Q: What does r2SCAN+rVV10 give for Sc2IrAg (space group Fm-3m)?
A: The bulk modulus is 137 GPa.

Q: What does DFT-r2SCAN give for Nb48Si15Sb (space group P1)?
A: The bulk modulus is 188 GPa.